First-principles data

HISS gives V_O–H complex near the a-Al₂O₃/a-InGa₃Zn₂O₈ interface (0.7 Å into the amorphous Al2O3 from interface 1) (remark: one site in one model; one charge is only metastable; the passivant doesn't stay bonded at the defect; includes a wider rearrangement of the stack; the same calculation in HSE06 missed its lab check) a +3/+1 trap level above the valence band edge of amorphous InGa₃Zn₂O₈ of 3.94 eV.
HISS gives defect complex of W_Ga and H near the interface of amorphous HfO₂ on amorphous InGa₃Zn₂O₈ (1.5 Å into the amorphous InGa3Zn2O8 from interface 1) (remark: one site in one model; the glass itself may hold the carrier; includes a wider rearrangement of the stack; the same calculation in HSE06 missed its lab check) a +4/+3 trap level above the valence band edge of amorphous InGa₃Zn₂O₈ of 3.61 eV.